Computed values

r²SCAN-D4//rev-vdW-DF2 gives solid Ag(C10H10F7O2)(PEt3) (C10H10F7O2 has SMILES CC(C)(C)C(=O)C=C([O-])C(F)(F)C(F)(F)C(F)(F)F) (molecular crystal, space group Pbcn, 8 formula units per primitive cell) (remark: the same calculation in rev-vdW-DF2 missed its lab check on differences between like compounds; melting and decomposition are ignored; this method overstates metal-organics' vapor pressures, on average over tenfold; a very soft mode may overstate the entropy and pressure) a log10 VP (Pa, 100 °C) of 0.7.
HSE06-D3(BJ)//r²SCAN+rVV10 gives the etch step (*Si)2(*SiCl)Si• + Cl2(g) → (*Si)2(*SiCl)SiCl + Cl(g) (the dangling bond taking Cl from Cl2) on dimerized Si(100)-(2×1) with one terminal Si-Cl bond per dimer atom (supercell cross-section 1.18 nm²) (remark: not checked against measurements; a state is metallic, and so sensitive to the k-mesh; its electronic state is in doubt; the by-product is still bonded; without the halogen atom's spin-orbit coupling) a ΔE_rxn from isolated reactants to adsorbed products (before desorption) of -2.40 eV.
LAK ΔSCF on r²SCAN geometries gives an In atom (neighbours O at 2.09, 2.10, 2.16, 2.16 and 2.30 Å; nearest metal Ga at 3.01 Å) in a-In–Ga–Zn–O with cation ratio In:Ga:Zn = 10:1:1 (quenched sample no. 6, free of defects) (remark: not checked against measurements; a learned potential made the glass) an EB(In 3d) − ⟨EB(In 3d, defect-free film)⟩ of 0.17 eV.
DFT (r2SCAN) predicts that (Zn, Ti)-codoped w-AlN with Zn on 16.7% and Ti on 16.7% of cation sites (ε = -2% (biaxial), (0001) film, Al32Zn8Ti8N48 SQS supercell, collective wurtzite-to-wurtzite inversion via the layered-hexagonal geometry) (remark: the same calculation in r2SCAN+rVV10 missed its lab check; real films switch at far lower fields) has an intrinsic coercive field from the maximum slope of the switching path, forward of 38.7 MV/cm and a backward-switching intrinsic Ec, from the steepest gradient of the energy–polarization path of 37.3 MV/cm.
RPBE//rev-vdW-DF2 predicts that the reaction Hf(CH3OH)(MeCp)2(NH2)* → Hf(MeCp)2(NH2)* + CH3OH* on Hf/N-terminated HfN(100) has an activation energy from the adsorbed reactant of 0.47 eV.
LAK ΔSCF on r²SCAN geometries gives an N atom (bonded to 4 Ti at 1.98 to 2.09 Å; 2.2 Å from the defect's centre; in the electrode's outer plane) at a Ti vacancy (in the electrode's outer plane) in a stack of amorphous HfO2 between TiN(001) electrodes (remark: atoms' shifts narrowly missed their lab check; one small model of the interface; the stack has a lower, rebuilt form) a N 1s CLS vs. the same atom with the defect absent of -0.69 eV.
RPBE//rev-vdW-DF2 gives the reaction Ru(Me-amd)2(CO)2* → Ru(CH3NC(CH3)NCH2)(Me-amd)(CO)2* + H* on Ru(10-15) precovered with 5.9 NH per nm² (1.69 nm² cell, Me-amd: N,N'-dimethylacetamidinate) (remark: the layer rearranges into a higher form than its reference, and a lower one may exist; the search may have missed a lower arrangement of the layer) a transition-state energy relative to the gas-phase reactant of 1.96 eV and a change in transition-state energy from the clean surface, with both energies relative to the gas of 2.92 eV.
r²SCAN ΔSCF on r²SCAN+rVV10 geometries gives an N atom (in C6H18N3Sn; bonded to 2 C and Sn) of the adsorbed product of the step Sn(NMe2)4 → Sn(NMe2)3* + NMe2* on bare monoclinic HfO2(-111) (coverage 0.76 per nm²) (remark: not checked against measurements; the product may have lower forms) a N 1s XPS peak shift in binding energy, referenced to the N site bonded to 2 C and Sn in the gas-phase TDMASn precursor of 0.04 eV, an initial-state shift ΔE_init(N 1s) relative to N bonded to 2 C and Sn in a free Sn(NMe2)4 molecule of 0.98 eV and a final-state (screening) part of the N 1s shift relative to N bonded to 2 C and Sn in gaseous Sn(NMe2)4 of -0.94 eV.
r²SCAN + harmonic transition-state theory gives an N dangling bond (backed by three Ga) near the interface of SiO2 on the polar faces of GaN (0.8 Å into the GaN from interface 2, the N face, (000-1), of GaN against SiO2, total charge 0, reaction: N-H + H′2 → N-H′ + HH′) (remark: one path at one site in one model; only H's modes are counted; no tunnelling; not checked against measurements) a deuterium kinetic isotope effect (kH/kD) on the forward rate constant at 125 °C of 3.7, a deuterium kinetic isotope effect (kH/kD) on the forward rate constant at 400 °C of 2.8, a factor by which the reverse reaction is faster with hydrogen than with deuterium at 125 °C of 3.7 and a factor by which the reverse reaction is faster with hydrogen than with deuterium at 400 °C of 2.8.
RPBE//rev-vdW-DF2 gives adsorbed HCHO on Rh(100) (remark: the same calculation in rev-vdW-DF2 missed its lab check on binding energies) a harmonic Gibbs free energy of adsorption at 10 Pa and 200 °C of 0.63 eV, a harmonic Gibbs free energy of adsorption at 10 Pa and 300 °C of 0.89 eV and a harmonic Gibbs free energy of adsorption at 10 Pa and 400 °C of 1.15 eV.
rev-vdW-DF2 predicts that the band of the Si-O stretch of OH bonded to Hf and Si (one mode per cell) at the reacting site after the step O-HfCl3* + H2O2 → O-HfCl2(OOH)* + HCl (earlier: HfCl4 binds at O-H and loses Cl as HCl) on α-cristobalite SiO2(101) with a single-silanol density of 4.9 nm⁻² (supercell cross-section 1.6 nm²) (remark: such values missed their lab check in r2SCAN+rVV10; the product may have lower forms; less sure, as it couples to atoms that were held) has a harmonic wavenumber of 798 cm⁻¹.
RPBE on r²SCAN geometries gives Ti migration by the vacancy mechanism in Ag (Fm-3m) (on Ag's site, paired with a vacancy of Ag) a μ(Ti) in the lowest-energy state of 1.18 μ_B.
r²SCAN+rVV10 gives the reaction Si-O + H2 → Si-H + H-O of one molecule with one Si-O bond in amorphous phase of Al2SiO5 (at one 1.57 Å bond picked for a low transition state, with the attacked Si bonded to 4 O, and the leaving O to 1 Si and 1 Al at an angle of 121° to the bond, before the molecule comes) (remark: a learned potential made the glass) a Bader charge on the attacked Si atom of 3.24 e and a net atomic charge of the leaving O from Bader analysis of -1.62 e.
PBE0-D3(BJ) on r²SCAN+rVV10 geometries gives the reaction Ge-S + H2 → Ge-H + H-S of one molecule with one Ge-S bond in amorphous phase of GeS2 (local geometry of one site selected for a low transition state: Ge–S 2.25 Å, Ge–S–Ge 104°, 4 S nearest neighbours at the attacked Ge, 2 Ge at the leaving S) (remark: a learned potential made the glass; the molecule is no longer intact at the start) a theoretical supercell band gap at Γ with the unreacted molecule nearby of 2.63 eV.
G0W0@ωB97X-D3(BJ)//ωB97X-D3(BJ) predicts that gaseous CoF (name: cobalt monofluoride) (remark: not checked against measurements; a ground state's spin is unsure; spin-contaminated) has a BE of occupied level 7 (levels counted from the highest, degeneracies grouped) of 13.5 eV, a BE of occupied level 8 (levels counted from the highest, degeneracies grouped) of 13.6 eV, a BE of occupied level 9 (levels counted from the highest, degeneracies grouped) of 14.3 eV and a BE of occupied level 10 (levels counted from the highest, degeneracies grouped) of 33.8 eV.
r²SCAN+rVV10 predicts that the band of the bend of CH bonded to two C (the 3rd highest in wavenumber of 9 such; 2 modes per cell) at the reacting site after the step N-H* + SiPh(OMe)3 → N-SiPh(OMe)2* + MeOH on (0001) face of beta-Si3N4 carrying 6.0 NH2 sites and 6.0 NH sites per nm² (supercell cross-section 1.5 nm²) (remark: such values missed their lab check in r2SCAN+rVV10; the product may have lower forms) has a harmonic frequency ω of the band's lowest-frequency mode of 1178 cm⁻¹ and a harmonic wavenumber of the highest mode in the band of 1207 cm⁻¹.